DD-PBE0 predicts that amorphous In2O3 (in cells of 150 atoms) (remark: a learned potential made the glass; larger cells give narrower gaps) has a computed Eg with tail states of 2.44 eV.